Relaxed structures from a DFT study of an N vacancy near the interface of Si3N4 on Si(111)

They can include metastable forms and reference structures, such as a clean host or a free molecule. Learned potentials proposed many of the starting structures, and made any amorphous part.

A periodic cell (H50N165Si344, charge +1), relaxed in HSE06:
559
Lattice="11.5491 13.3358 0 -11.5491 13.3358 0 -0.9832 0.6514 26.3475" pbc="T T T"
Si -4.101 6.494 0.441
Si 1.616 3.392 0.482
Si -0.39 6.687 0.452
Si 1.617 16.717 0.507
Si -4.109 19.839 0.464
Si -0.396 20.01 0.492
Si 3.624 6.932 0.55
Si 1.788 10.185 0.641
Si 3.624 20.252 0.585
Si -5.85 10.196 0.709
Si 5.698 10.209 0.706
Si -0.328 13.645 0.742
Si 11.229 13.647 0.71
Si -6.262 16.939 0.708
Si 5.294 16.933 0.693
Si 1.792 23.513 0.679
Si -8.057 13.524 0.765
Si 3.501 13.516 0.753
Si -2.221 10.23 0.919
Si -2.219 23.568 0.935
Si -2.18 3.381 0.96
Si -2.201 16.716 1.005
Si -4.061 13.518 1.15
Si 7.487 13.514 1.133
Si 1.656 5.691 1.172
Si -0.222 8.998 1.25
Si 1.655 19.016 1.199
Si -0.224 22.329 1.274
Si -4.062 8.842 1.386
Si 7.482 8.851 1.39
Si 3.691 9.106 1.445
Si -7.851 9.096 1.465
Si -9.971 12.399 1.491
Si -6.081 12.398 1.539
Si 1.583 12.397 1.486
Si -6.102 19.103 1.526
Si 5.463 19.09 1.526
Si -2.204 5.657 1.573
Si 5.47 12.401 1.551
Si -8.058 15.722 1.562
Si 3.502 15.713 1.558
Si -4.284 15.811 1.612
Si 7.283 15.811 1.583
Si -2.218 18.996 1.604
Si -0.211 2.408 1.703
Si -0.219 15.744 1.725
Si -2.118 12.414 1.8
Si 9.437 12.427 1.788
Si 1.67 5.692 3.661
Si -0.224 9.013 3.708
Si 1.672 19.025 3.676
Si -0.224 22.35 3.725
Si -4.098 8.977 3.789
Si 7.445 8.984 3.792
Si 3.634 9.058 3.809
Si 3.641 22.388 3.823
Si -2.195 5.708 3.918
Si -9.92 12.398 3.863
Si -6.067 12.407 3.881
Si 1.631 12.397 3.859
Si 5.482 12.411 3.891
Si -7.996 15.727 3.909
Si 3.561 15.723 3.907
Si -4.166 15.758 3.947
Si 7.393 15.756 3.928
Si -6.044 19.091 3.89
Si -2.202 19.051 3.938
Si 5.519 19.08 3.889
Si -0.245 2.381 4.016
Si -0.246 15.72 4.032
Si -2.127 12.389 4.08
Si 9.426 12.394 4.072
Si 1.692 7.906 4.53
Si 1.696 21.241 4.54
Si -0.231 4.627 4.647
Si 3.563 4.621 4.632
Si -2.148 7.945 4.614
Si -4.129 11.245 4.595
Si -7.978 11.273 4.612
Si 3.57 11.274 4.614
Si 7.423 11.252 4.598
Si 3.572 17.953 4.632
Si -2.153 21.29 4.621
Si -6.019 7.952 4.679
Si 5.52 7.962 4.679
Si -0.216 11.208 4.677
Si -9.88 14.595 4.744
Si -6.067 14.623 4.704
Si -2.221 14.64 4.746
Si 1.673 14.594 4.74
Si 5.491 14.628 4.704
Si 9.332 14.642 4.746
Si -4.139 17.967 4.713
Si -0.234 17.968 4.654
Si 7.424 17.957 4.712
Si -0.217 24.548 4.685
Si 1.682 7.907 6.927
Si 1.687 21.247 6.934
Si -0.268 4.604 7.019
Si 3.573 4.6 7.022
Si -2.179 7.935 6.982
Si -6.037 7.954 7.031
Si 5.502 7.964 7.034
Si -7.966 11.276 6.956
Si -4.146 11.276 6.97
Si -0.243 11.268 7.016
Si 3.581 11.279 6.959
Si 7.404 11.282 6.975
Si 3.582 17.936 7.02
Si -0.27 17.951 7.016
Si -2.183 21.284 6.983
Si -0.241 24.609 7.025
Si -9.882 14.608 7.091
Si -6.048 14.623 7.054
Si -2.224 14.622 7.091
Si 1.669 14.61 7.085
Si 5.507 14.627 7.058
Si 9.329 14.619 7.098
Si 7.436 17.947 7.06
Si -4.126 17.961 7.052
Si 1.679 10.143 7.713
Si -2.205 10.171 7.704
Si -2.204 23.517 7.713
Si 1.683 23.481 7.72
Si -4.119 6.836 7.798
Si -0.244 6.821 7.758
Si 3.593 6.809 7.8
Si -6.058 10.185 7.799
Si 5.49 10.196 7.808
Si -11.82 13.514 7.847
Si -7.948 13.471 7.799
Si -0.273 13.513 7.829
Si 3.602 13.478 7.8
Si 1.643 16.851 7.838
Si 3.6 20.146 7.8
Si -4.124 20.186 7.792
Si -0.247 20.17 7.752
Si -2.199 3.494 7.878
Si 1.641 3.509 7.857
Si -4.152 13.488 7.86
Si 7.398 13.491 7.872
Si -6.031 16.848 7.857
Si -2.208 16.843 7.85
Si 5.523 16.848 7.87
Si -2.213 10.174 10.028
Si 1.672 10.176 10.035
Si -2.211 23.523 10.036
Si 1.678 23.516 10.045
Si -0.251 6.808 10.108
Si -7.932 13.464 10.132
Si 3.61 13.476 10.137
Si -4.152 20.177 10.141
Si -0.259 20.165 10.096
Si 1.623 3.511 10.239
Si -4.148 6.822 10.151
Si 3.608 6.781 10.169
Si -6.065 10.187 10.164
Si 5.479 10.202 10.177
Si -11.819 13.548 10.221
Si -0.277 13.551 10.198
Si -6 16.845 10.243
Si -2.237 16.826 10.222
Si 1.615 16.863 10.21
Si 3.612 20.123 10.17
Si -2.226 3.465 10.263
Si -4.163 13.483 10.255
Si 7.382 13.482 10.271
Si 5.549 16.842 10.264
Si -0.268 9.07 10.707
Si -0.265 22.42 10.717
Si 3.543 9.023 10.828
Si -4.115 9.061 10.837
Si -7.954 15.694 10.836
Si 3.575 15.711 10.835
Si -4.114 22.415 10.841
Si 3.549 22.36 10.841
Si -2.21 5.728 10.884
Si -9.866 12.396 10.882
Si -2.191 12.363 10.874
Si 1.673 12.397 10.862
Si 9.358 12.369 10.897
Si -2.213 19.084 10.867
Si 1.665 5.748 11.014
Si 1.657 19.101 10.983
Si -0.301 2.43 11.145
Si -6.087 12.363 11.111
Si 5.45 12.382 11.134
Si -0.316 15.787 11.081
Si -6.012 19.059 11.101
Si 5.529 19.055 11.12
Si -4.121 15.685 11.158
Si 7.421 15.672 11.194
Si -0.296 9.062 12.993
Si -0.299 22.427 13.005
Si 3.457 9.043 13.137
Si -7.957 15.69 13.133
Si 3.532 15.724 13.134
Si -2.215 5.783 13.209
Si -4.161 9.076 13.155
Si -2.184 12.335 13.197
Si 9.361 12.328 13.223
Si 1.643 12.443 13.197
Si -9.888 12.454 13.219
Si -2.224 19.16 13.188
Si -4.172 22.433 13.159
Si 3.463 22.384 13.156
Si 1.75 5.787 13.403
Si 1.725 19.173 13.362
Si -6.158 12.326 13.547
Si -0.364 15.927 13.501
Si -5.964 19.067 13.542
Si -0.332 2.533 13.596
Si 5.358 12.369 13.586
Si -4.095 15.643 13.637
Si 5.565 19.066 13.581
Si 7.421 15.611 13.695
Si -2.198 8.029 13.877
Si -0.218 11.235 13.877
Si -2.201 21.401 13.889
Si -0.202 24.59 13.903
Si -6.123 8.102 14.013
Si 5.422 8.086 13.973
Si -4.113 11.245 14.013
Si 7.408 11.269 14.025
Si -9.885 14.701 14.046
Si 1.568 14.708 13.97
Si 1.515 8.048 14.063
Si -7.912 17.818 14.085
Si 3.562 17.862 14.087
Si 1.51 21.415 14.074
Si -0.276 5.001 14.22
Si -8.162 11.126 14.175
Si 3.373 11.123 14.158
Si -0.283 18.389 14.192
Si -3.938 4.605 14.336
Si -2.036 14.391 14.286
Si -6.233 14.557 14.342
Si -3.921 17.992 14.342
Si 9.499 14.345 14.366
Si 5.219 14.627 14.381
H -3.926 11.053 15.483
H 7.581 11.105 15.511
N -1.875 8.197 15.595
N -6.144 8.742 15.626
N 5.396 8.695 15.588
N 0.146 11.2 15.61
N -1.87 21.573 15.605
N 0.175 24.547 15.633
N -9.577 14.795 15.749
N 1.71 14.851 15.707
N -8 17.223 15.691
N 3.327 17.322 15.721
N -0.576 5.83 15.843
N 1.032 8.408 15.785
N -8.537 10.459 15.82
N 3.01 10.451 15.794
N -1.702 13.577 15.846
H -4.414 15.469 15.802
N -0.553 19.216 15.812
N 1.046 21.758 15.806
N 9.799 13.471 15.909
H -2.161 9.1 15.961
H 7.072 14.929 15.954
N -3.446 18.136 16.031
H -2.175 22.462 15.986
N -3.462 4.655 16.061
N -6.752 14.58 16.074
N 4.574 14.785 16.071
H 6.161 8.362 16.169
H -5.315 8.524 16.17
Si -0.426 7.593 16.31
Si 1.34 10.087 16.301
H 1.356 14.133 16.348
Si -8.188 15.59 16.314
Si 3.061 15.659 16.262
Si -0.427 20.957 16.318
Si 1.347 23.435 16.331
H -9.981 14.116 16.398
Si -7.228 9.607 16.639
Si 4.364 9.621 16.595
Si -0.584 12.378 16.642
H -0.301 16.498 16.644
Si -1.826 18.346 16.643
H -0.284 3.109 16.651
Si -1.816 4.943 16.694
Si -0.537 25.698 16.699
N -4.359 15.575 16.813
N -1.232 3.329 16.927
N 7.111 15.209 16.931
N -1.259 16.733 16.87
Si -2.77 13.373 17.2
Si 7.27 16.975 17.208
N -4.49 13.019 17.274
Si 8.747 13.147 17.279
Si -4.421 17.269 17.264
Si -7.497 17.738 17.276
Si 3.919 17.65 17.293
Si -5.586 14.495 17.379
H 3.305 7.697 17.486
H -3.347 7.869 17.533
H 3.534 12.508 17.523
Si 5.433 15.361 17.472
N 5.573 17.165 17.456
N -5.892 17.94 17.507
H 3.261 21.013 17.502
N 5.348 10.638 17.576
H -8.009 12.45 17.607
H 2.263 19.174 17.58
H -3.342 21.227 17.559
H 2.037 5.464 17.668
N -6.308 10.589 17.697
N -1.872 11.911 17.66
N 0.663 13.038 17.695
N -10.841 13.063 17.726
N 3.729 8.573 17.779
N 3.678 21.88 17.807
N -1.734 25.137 17.757
Si 6.812 11.544 17.928
N -8.268 16.226 17.892
N 3.106 16.208 17.909
N 2.979 5.555 18.028
N -0.693 8.126 18.042
N 1.008 10.382 17.996
Si -4.912 11.517 18.048
N 1.023 23.731 18.036
N 3.11 18.926 18.076
N -0.686 21.492 18.06
N -2.012 5.776 18.185
H 0.293 13.836 18.206
H -11.209 13.868 18.224
N -1.963 19.152 18.16
Si -1.826 2.586 18.344
Si -1.889 16.053 18.297
Si -2.259 7.42 18.396
N 3.251 12.154 18.429
N -2.135 14.376 18.441
Si -2.255 20.775 18.417
N -3.682 10.357 18.524
N -8.303 12.166 18.534
N 9.394 14.256 18.465
N 8.226 16.826 18.639
N -3.357 16.951 18.649
N -3.635 23.668 18.579
Si -9.966 11.93 18.723
Si 1.59 11.919 18.662
H -1.499 18.698 18.937
H -1.578 5.333 18.988
Si 0.105 9.331 19.022
N -6.395 14.778 19.016
Si -2.289 11.211 19.132
Si 4.563 11.244 19.069
N 4.968 14.953 19.136
Si 0.114 22.671 19.056
H 0.2 3.375 19.236
Si -7.067 11.176 19.202
N 5.954 12.272 19.238
H 0.108 16.927 19.178
Si -2.248 24.501 19.21
Si -7.099 8.414 19.319
Si 4.485 8.431 19.29
N -5.411 8.108 19.359
N -5.384 21.446 19.383
N -0.566 2.778 19.517
N -5.627 12.076 19.497
H -4.199 14.418 19.544
H 7.303 14.366 19.463
Si -7.759 15.914 19.452
Si 3.577 15.949 19.535
N -0.583 16.241 19.451
Si 3.119 5.61 19.736
Si -4.189 9.245 19.666
Si -4.17 22.575 19.704
Si 3.098 18.969 19.799
Si -2.842 14 19.946
H -9.831 14.968 19.934
N -3.063 7.766 19.984
N -1.187 10.146 19.987
Si 8.656 13.96 19.969
H 1.418 15.279 19.971
N -3.048 21.096 20.023
Si -3.737 4.152 20.146
N 3.732 7.174 20.123
Si 5.609 13.685 20.095
N -1.166 23.448 20.07
N -4.948 5.394 20.185
N 4.231 9.902 20.207
Si -5.948 13.594 20.173
Si -3.743 17.51 20.184
N 3.716 20.508 20.189
N 1.211 9.014 20.332
N -7.397 9.835 20.285
N -2.938 12.322 20.308
N -7.462 17.517 20.273
N 4.024 17.533 20.279
N -4.922 18.749 20.308
Si -4.705 6.996 20.444
N 1.53 11.968 20.391
N 8.605 12.296 20.36
N 1.213 22.347 20.369
N 1.568 6.126 20.529
N -10.03 11.963 20.457
N -9.066 15.329 20.496
N 2.275 15.371 20.513
Si -4.7 20.347 20.49
N 1.544 19.456 20.559
Si 2.232 7.711 20.818
H -2.466 7.878 20.81
H -2.441 21.192 20.841
N -2.244 4.516 20.897
N -2.25 17.861 20.949
Si 2.209 21.046 20.873
Si -1.172 16.49 21.027
Si -1.174 3.12 21.073
N 9.133 15.138 21.149
N -4.332 9.918 21.203
N 7.229 9.928 21.235
N 4.415 12.917 21.163
N -2.365 15.147 21.163
N -4.762 16.571 21.238
N 6.786 16.598 21.223
Si -6.024 17.751 21.234
Si 5.513 17.753 21.198
Si 1.384 10.502 21.343
N -7.159 12.95 21.26
Si 1.378 23.826 21.396
Si 2.797 12.527 21.544
N 6.558 14.03 21.528
Si -8.761 12.515 21.622
N -4.962 13.987 21.571
Si -3.797 11.534 21.699
N 0.376 3.926 21.784
Si -1.312 10.1 21.765
Si 7.791 11.512 21.75
N 0.349 17.24 21.821
Si -1.304 23.394 21.835
Si 0.71 5.583 21.898
Si 0.684 18.902 21.935
Si 3.812 9.699 21.978
Si -3.926 15.293 21.979
Si 7.599 15.308 21.973
N -4.999 7.327 22.117
Si -7.766 9.656 22.05
Si -9.448 15.309 22.204
Si 2.017 15.309 22.23
N -5.011 20.691 22.162
N 2.765 8.305 22.349
N 2.767 10.966 22.29
N -8.786 10.947 22.351
N 2.726 21.617 22.412
Si -2.095 5.046 22.488
N -0.807 6.198 22.519
Si -4.927 8.954 22.529
N 0.172 10.451 22.495
Si 5.501 13.129 22.501
Si -2.109 18.371 22.541
N -2.413 11.155 22.581
Si -6.043 13.129 22.57
N -0.818 19.527 22.556
Si -4.936 22.312 22.561
N 0.18 23.741 22.557
N -2.388 24.474 22.642
N -1.908 8.691 22.733
N 2.456 13.693 22.703
N -9.105 13.687 22.761
N 5.207 18.313 22.849
N -1.923 22.007 22.801
N -6.341 18.319 22.881
N 5.097 9.59 23.043
N -5.004 11.874 22.992
N 6.565 11.915 22.986
H 2.656 5.527 23.083
N -6.446 9.527 23.063
H 2.634 18.83 23.123
N 0.572 15.231 23.215
N -10.931 15.259 23.174
N 3.312 16.039 23.241
N -1.589 3.562 23.306
N -3.461 5.508 23.299
N 1.735 5.92 23.266
N -8.199 16.033 23.256
N -3.476 18.851 23.337
N 1.714 19.226 23.299
Si -5.066 6.096 23.378
N -1.603 16.936 23.41
Si -5.076 19.446 23.404
Si 0.122 3.528 23.471
Si 0.089 16.843 23.516
Si -1.033 7.479 23.639
N -3.733 15.234 23.675
N 7.809 15.234 23.663
Si -1.05 20.789 23.694
Si 2.014 7.579 23.75
Si -2.622 9.909 23.767
Si 1.987 20.879 23.805
Si -2.628 23.234 23.828
N 4.965 13.896 23.946
N -6.573 13.899 24.01
Si -8.236 14.416 24.026
Si 3.306 14.407 23.991
Si -7.14 17.19 24.012
Si 4.395 17.181 23.99
N 0.455 8.222 24.106
N -4.237 9.513 24.058
Si -5.577 10.635 24.062
Si 5.964 10.682 24.06
N -4.258 22.879 24.092
Si 0.207 9.956 24.155
N 0.437 21.523 24.178
Si 0.207 23.259 24.215
Si 6.35 14.835 24.538
Si -2.406 2.658 24.551
Si -5.186 14.857 24.565
Si -2.426 15.995 24.6
N -1.362 10.158 24.888
Si 0.588 15.032 24.919
Si -10.952 15.051 24.883
N -5.943 16.312 24.889
N 5.592 16.293 24.855
N -1.362 23.477 24.946
Si -3.161 5.705 24.983
H 3.921 8.029 24.969
H -9.517 11.191 24.987
H 2.03 11.212 24.959
Si -3.187 19.031 25.023
H 3.914 21.326 24.99
N 0.623 3.499 25.144
N -4.789 6.44 25.135
N -1.839 6.878 25.114
N 2.989 7.679 25.159
H -6.579 12.232 25.207
H 4.945 12.265 25.211
N 0.637 16.812 25.177
H -5.26 16.982 25.238
H 6.268 16.963 25.215
N -4.804 19.786 25.165
N -1.855 20.193 25.162
N 2.982 20.982 25.194
N -1.186 1.468 25.328
N 1.139 10.84 25.255
H -1.41 11.082 25.297
H -8.154 18.913 25.32
H 3.42 18.921 25.313
N 1.145 24.153 25.295
H -1.401 24.408 25.34
N -6.46 11.232 25.373
N 5.082 11.268 25.374
N -9.382 14.337 25.376
N 2.175 14.309 25.359
N -1.198 14.801 25.366
N -7.659 18.033 25.397
N 3.908 18.036 25.38
N -2.956 4.035 25.557
H -3.875 13.323 25.614
H 7.64 13.285 25.594
N -3.005 17.363 25.605
H -3.395 11.264 25.827
H 8.162 11.263 25.841
N 7.041 14.06 25.843
N -4.469 14.1 25.869
